orthorhombic Sr4Pt2Cd6Al5Ga3 (Fmm2) was studied in HSE06, where its formation enthalpy equals -0.39 eV per atom.
Within PET-OMat-S (machine-learned potential), Sc4Ag2ZnCd (C2/m) is found to have a formation enthalpy of -0.31 eV per atom.
Within SevenNet-l3i5 (machine-learned potential), monoclinic TaWS3Te (Cm) (remark: doubtful: it includes the strain energy of another functional's geometry) is found to have a formation enthalpy of -0.71 eV per atom.
monoclinic Sc4AsTe4 (C2/m) was studied in TM (remark: doubtful: it includes the strain energy of another functional's geometry), where its formation enthalpy equals -1.33 eV per atom.
cubic EuIr2 (Fd-3m) was studied in PBEsol, where its formation enthalpy equals -0.57 eV per atom.
Within LDA, monoclinic Ti2Mo3Si4 (P2_1/c) (remark: doubtful: it includes the strain energy of another functional's geometry) is found to have a formation enthalpy of -0.61 eV per atom.
monoclinic Ti3VMoC5 (Cm) was studied in HSE06, where its formation enthalpy equals -0.74 eV per atom.
Within SevenNet-0 (machine-learned potential), Ba3CaRu2O9 (P63/mmc) (remark: not the ground state) is found to have a formation enthalpy of -2.11 eV per atom.
tetragonal Mg3AuAg2 (P4/mmm) was studied in r²SCAN+rVV10 (remark: doubtful: it includes the strain energy of another functional's geometry), where its formation enthalpy equals -0.35 eV per atom.
cubic TiSiO4 (F-43m) was studied in SevenNet-0 (machine-learned potential), where its formation enthalpy equals -2.96 eV per atom.
Within r2SCAN, trigonal Y3Zn2Ga (P-3m1) is found to have a formation enthalpy of -0.51 eV per atom.
Y2SnC (R-3m) was studied in r2SCAN, where its formation enthalpy equals -0.71 eV per atom.
Within LDA, monoclinic NbRh (P2_1/m) (remark: doubtful: it includes the strain energy of another functional's geometry) is found to have a formation enthalpy of -0.37 eV per atom.
monoclinic Hf3Zr5C2N2 (C2) was studied in OFR2 (remark: doubtful: it includes the strain energy of another functional's geometry), where its formation enthalpy equals -1.06 eV per atom.
monoclinic TaTi3Cu6Ga2 (Cm) was studied in vdW-DF-C09 (remark: doubtful: it includes the strain energy of another functional's geometry), where its formation enthalpy equals -0.05 eV per atom.
Within SevenNet-0 (machine-learned potential), orthorhombic Li3NbO4 (Pmn2_1) is found to have a formation enthalpy of -2.40 eV per atom.
monoclinic ZnCd5Be2S4Te4 (Cm) was studied in PET-OMAD-S+D3(BJ) (machine-learned potential), where its formation enthalpy equals -0.49 eV per atom.
Within vdW-DF-cx, a 2D sheet of rhombohedral ZrSe2 (R-3m) (1 layer) (remark: doubtful: it includes the strain energy of another functional's geometry) is found to have a formation enthalpy of -1.34 eV per atom.
Within optB88-vdW, cubic HfAuCuIn (F-43m) (remark: doubtful: it includes the strain energy of another functional's geometry) is found to have a formation enthalpy of -0.28 eV per atom.
Within PBEsol, orthorhombic Ag2Zn4AlGaO8 (Amm2) (remark: doubtful: it relaxed to a cell whose proportions differ from the given one's by over 8%) is found to have a formation enthalpy of -1.47 eV per atom.
Within HSE06+D3(BJ), a 2D sheet of tetragonal ZrTe (P4/nmm) (1 layer) (remark: doubtful: it includes the strain energy of another functional's geometry) is found to have a formation enthalpy of -0.82 eV per atom.
Within vdW-DF2, orthorhombic RuCo2Ni3Al6 (Pmm2) (remark: doubtful: it includes the strain energy of another functional's geometry) is found to have a formation enthalpy of -0.59 eV per atom.
Within SG4, orthorhombic Cu2HgGeS2Te2 (Fmm2) (remark: doubtful: it includes the strain energy of another functional's geometry) is found to have a formation enthalpy of -0.13 eV per atom.
hexagonal SrCaPt8B2 (P6/mmm) was studied in PBEsol, where its formation enthalpy equals -0.66 eV per atom.
Within PBEsol, rhombohedral CoPt2Ni (R-3m) is found to have a formation enthalpy of -0.04 eV per atom.
Within PBEsol, Nb6AsPS12 (Pm) is found to have a formation enthalpy of -0.83 eV per atom.
Within r2SCAN, monoclinic In5GaAl2N2P6 (Cm) is found to have a formation enthalpy of -0.33 eV per atom.
Within MACE-MPA-0+D3(BJ) (machine-learned potential), monoclinic AlGaSb2O8 (Cm) is found to have a formation enthalpy of -1.97 eV per atom.
Within PBEsol, tetragonal Ba2CuSi2O7 (P-42_1m) is found to have a formation enthalpy of -2.61 eV per atom.
Sc3Cu (Immm) was studied in HSE06 (remark: doubtful: it includes the strain energy of another functional's geometry), where its formation enthalpy equals -0.11 eV per atom.
monoclinic As3PTe6 (Cm) was studied in r²SCAN+D3(BJ), where its formation enthalpy equals 0.06 eV per atom.
Within r2SCAN, rhombohedral Fe3Ir (R-3m) (remark: doubtful: it includes the strain energy of another functional's geometry) is found to have a formation enthalpy of -0.09 eV per atom.